RPA, on RPBE's structures run on tetragonal Fe2B in I4/mcm, (101) surface, sites: 1 finished: adsorption energy of F in the RPA = -0.75 eV
DFT-r2SCAN run on Ca3In2As4 in Pnnm finished: magnetic moment = 0.00 μB/atom
TASK run on NaErTi2O6 in Pmc21 (remark: 4f levels left out) finished: calculated excess of the least direct gap over the band gap in TASK = 0.03 eV
DFT-r2SCAN run on NdMg5Ni in Cmcm, (001) surface plane, nonmagnetic calculation finished: surface energy = 0.94 J/m2
DFT-PBEsol run on Nb4AlC2 in Cmcm finished: bulk modulus = 219 GPa
the study of a defect (r²SCAN+rVV10, against HSE06's band edges) run on C6H4B2N2SeCl6 in C2/c, Be on B's site finished: defect's formation energy in mid-gap, under the growth that favours it = 1.36 eV
DFT-r2SCAN run on Cr3Si-type Nb3Si, dilute solid solution of indium finished: heat of solution of In = -0.46 eV, heat of solution of In at saturation = -0.12 eV, change of volume by one atom of In = 9.0 Å³
r²SCAN+rVV10 run on K2SnTe3 in Cmce, (001) surface plane finished: surface energy = 0.30 J/m2
DFT-r2SCAN run on ZnZrF6 in R-3, (01-12) surface finished: ionization potential = 9.93 eV
DFT-r2SCAN run on MnNi4 in I4/m, interstitial Ne finished: volume that one added Ne atom takes up = 20.3 Å³, change of the cell's net moment with one Ne atom added = 1.01 μB
G₀W₀@r²SCAN (with r²SCAN's spin-orbit coupling added) run on BiBr2F in Immm finished: calculated least direct gap by G0W0 with spin-orbit coupling = 3.56 eV, calculated excess of the least direct gap over the band gap by G0W0 with spin-orbit coupling = 0.09 eV
DFT-r2SCAN run on LiCuIn2Se4 in I-4 finished: shear modulus = 19 GPa, Young's modulus = 50 GPa